Calculated properties

a mean-field microkinetic model on RPBE//rev-vdW-DF2 (worse than guessing on published processes) run on thermal ALD of CuAl2 on Al/Cu-terminated θ-CuAl2(101) from Cu(hfac)(vtms), then Al(CH3)3, doses: 10 Pa for 2 s then 100 Pa for 10 s, with 5 s purges, hfac: hexafluoroacetylacetonate, vtms: vinyltrimethylsilane, SiC5H12 (remark: this model missed its lab check; the precursor already loosens a ligand as it lands; the model has no sink for the precursor's carbon, so any that stays limits growth; saturation is unsure, as dense layers rebuild the surface; no growth of CuAl2, with solid C favoured; that may be false, as this functional puts deposition too far uphill) finished: net growth per cycle (GPC) of Al at 100 °C = 0.00 atoms/nm², net growth per cycle (GPC) of Cu at 100 °C = 0.00 atoms/nm², net growth per cycle (GPC) of Al at 200 °C = 0.00 atoms/nm², net growth per cycle (GPC) of Cu at 200 °C = 0.00 atoms/nm²